Calculated properties

1. (211) A15 IrNb3 surface: DFT (r2SCAN) electron work function 4.00 eV
2. (0001) VTi4Ge3 surface in #162: DFT (r2SCAN) electron work function 3.43 eV